Computed values

lanthanum nickel antimonide La3Ni6Sb5 (Pmmn), Sb-121 Moessbauer spectrometry
functional: DFT-r2SCAN
mean isomer shift δ with respect to InSb: 1.68 mm/s

KTcF5 (C2/c)
functional: DFT-r2SCAN
net spin moment: 0.00 μB per atom

barium molybdenum nitride Ba2Mo2N5 (C2/m)
functional: DFT-r2SCAN
plasma energy ħω_p: 1.64 eV
RMS Fermi velocity: 3.91 ×10⁵ m/s
product of electrical resistivity ρ and carrier mean free path λ: 71.8 ×10⁻¹⁶ Ω m²
minimum plasma frequency: 0.18 eV
maximum plasma frequency: 2.77 eV
resistivity × MFP along the best axis: 25.1 ×10⁻¹⁶ Ω m²

calcium zinc germanide Ca6Zn5Ge (Cmmm)
functional: DFT-r2SCAN
calcium 3d density of states at the Fermi energy per eV per calcium atom: 0.47
zinc 3d density of states at the Fermi energy per eV per zinc atom: 0.004
germanium 4s density of states at the Fermi energy per eV per germanium atom: 0.023
germanium 4p density of states at the Fermi energy per eV per germanium atom: 0.24

Cu3 La6 O16 Sr2 Ti1 (Cmmm)
functional: r2SCAN+U
titanium 3d occupation number per atom: 1.9
Ti 3d-band center vs. VBM (occupied states): -3.83 eV
oxygen 2p occupation number per atom: 5.0
O 2p-band center vs. VBM (occupied states): -2.51 eV

NiPd2I6 (C2/m)
functional: r2SCAN+U+rVV10
calculated Eg: 0.00 eV

barium cobalt aluminum silicide BaCoAl4Si2 (P4/mmm)
functional: DFT-r2SCAN
perceptual lightness L*: 77
CIE a*: 2
b* coordinate in CIELAB colour space: 1
colour coordinate C* (CIELAB): 2

titanium niobium boride Ti4NbB6 (Cmmm)
functional: DFT-r2SCAN
mean atoms-in-molecules (AIM) basin volume for Ti: 9.8 Å³
mean atoms-in-molecules (AIM) basin volume for Nb: 11.3 Å³
mean atoms-in-molecules (AIM) basin volume for B: 10.3 Å³

Y6Mg5Sb (Cmmm)
functional: DFT-r2SCAN
reflectance at 450 nm: 53 %
reflectance at 550 nm: 55 %
reflectance at 633 nm: 58 %
reflectance at 650 nm: 59 %

thallium strontium iron chloride Tl2SrFeCl6 (P21/c)
functional: r2SCAN+U+rVV10
hull distance: 45 meV per atom
volumetric mass density: 4.62 g/cc
formation energy E_f calculated with spin–orbit coupling (SOC): -1.625 eV atom⁻¹

barium lanthanum aluminum sulfide Ba2LaAlS5 (Cmc21)
functional: r2SCAN+rVV10
modulus of rigidity (G): 22.2 GPa
Young's modulus of elasticity: 57.1 GPa
Poisson's ratio ν: 0.29
volumetric mass density: 4.07 g/cc
bulk modulus under hydrostatic loading: 43.3 GPa
elastic anisotropy index Aᵁ: 0.93

dysprosium iron carbide Dy2Fe17C3 (R-3m)
functional: DFT-r2SCAN
dysprosium 5d density of states at the Fermi energy per eV per dysprosium atom: 0.49
iron 3d density of states at the Fermi energy per eV per iron atom: 0.41
carbon 2p density of states at the Fermi energy per eV per carbon atom: 0.60

ytterbium manganese antimonide YbMn2Sb2 (P-3m1)
functional: r2SCAN+rVV10
Re(ε) at 633 nm: 15
imaginary relative permittivity (2nk) at 633 nm: 8.9

Ca5Bi3 (P63/mcm)
functional: r2SCAN+rVV10
mean atoms-in-molecules (AIM) basin volume for Ca: 17.5 Å³
mean atoms-in-molecules (AIM) basin volume for Bi: 55.2 Å³

B3 F12 La1 (P63/m)
functional: DFT-HSE06
calculated Eg: 9.28 eV

CePH (P63/mmc)
functional: DFT-r2SCAN
mean net atomic charge of Ce from Bader analysis: 1.73 e
mean net atomic charge of P from Bader analysis: -1.23 e
mean net atomic charge of H from Bader analysis: -0.50 e

cesium rubidium gold phosphide CsRb2Au3P2 (R-3m)
functional: r2SCAN+rVV10 shifted to the HSE06 gap
n⊥c (λ = 589 nm): 3.48
c-axis refractive index at 589 nm: 2.91

yttrium zinc indium sulfide YZnInS3 (Cmcm)
functional: DFT-r2SCAN
cell volume per atom: 24.5 Å3/atom

Al1 Ge2 In2 Rh1 Sc3 (Amm2)
functional: DFT-r2SCAN
B0: 102 GPa

RbCe2CuS4 (Cmcm)
functional: DFT-HSE06
calculated Eg (direct): 2.02 eV

intermetallic Au5Bi6 (C2/m)
functional: r2SCAN+rVV10
nearest-neighbour Au–Au distance: 2.78 Å
distance between the nearest gold and bismuth atoms: 2.87 Å

MgMn2AuN (P4/mmm)
functional: DFT-r2SCAN
spectral width of the indefinite-permittivity range: 0.00 eV
average imaginary part of the interband relative permittivity (800–2500 nm): 19

Cl4 F2 K2 Pa1 (C2/m)
functional: DFT-HSE06
calculated Eg (direct): 3.34 eV

Nb1 O5 Te1 (P1)
functional: DFT-r2SCAN
elastic constant C11: 130 GPa
elastic constant C12: 74.7 GPa
elastic constant C13: 52.6 GPa
elastic constant C22: 233 GPa
elastic constant C23: 104 GPa
elastic constant C33: 268 GPa

intermetallic ZrCoBi (F-43m)
functional: DFT-HSE06
calculated Eg (direct): 2.27 eV
calculated band gap including spin-orbit coupling: 1.25 eV
calculated minimum direct band gap with spin-orbit coupling: 2.13 eV

C1 N2 V8 (C2/m)
functional: DFT-r2SCAN
perceptual lightness L*: 80
CIE a*: -1
b* coordinate in CIELAB colour space: 1
colour coordinate C* (CIELAB): 1

intermetallic Pd4Cu5 (I4/mmm)
functional: DFT-r2SCAN
perceptual lightness L*: 82
CIE a*: 2
b* coordinate in CIELAB colour space: 6
colour coordinate C* (CIELAB): 7

CsYbCoO3 (Cmcm)
functional: r2SCAN+U
splitting between the top valence band and the next same-spin band: 0.09 eV

barium yttrium tungsten oxide Ba2YWO6 (P42/m)
functional: r2SCAN+U shifted to the HSE06 gap
n⊥c (λ = 589 nm): 2.02
c-axis refractive index at 589 nm: 1.78

intermetallic Sc2Mg3Pd4 (P-3m1)
functional: DFT-r2SCAN
spectral width of the indefinite-permittivity range: 0.00 eV
average imaginary part of the interband relative permittivity (800–2500 nm): 30

niobium nickel germanide Nb2NiGe (P21/m)
functional: DFT-r2SCAN
EFG Vzz (Ni): 2.03 ×10²¹ V/m²
asymmetry parameter of the electric field gradient at Ni: 0.97
magnitude of e²qQ/h at the Ni site: 7.97 MHz
highest Ni NQR frequency: 4.57 MHz
EFG Vzz (Ge): 1.57 ×10²¹ V/m²
asymmetry parameter of the electric field gradient at Ge: 0.76

cadmium beryllium telluride Cd3BeTe4 (P-43m)
functional: r2SCAN+rVV10
K/μ: 2.64
P-wave velocity VP: 3.50 km/s
transverse acoustic velocity: 1.76 km/s
average acoustic velocity: 1.97 km/s
characteristic Debye temperature Θ: 186 K
amorphous limit of the lattice thermal conductivity: 0.39 W/m·K